DFT results

With MACE-MPA-0 (machine-learned potential), we obtain for SnBe2Li4Ge [#115] an energy of mixing from Li2BeSn and Li2BeGe in the F-43m structure of 6.536 meV/atom.

Calculations on a MAX-phase GaTi2N(10-10) slab (10.3 Å film) with r2SCAN yield a work function of 3.97 eV.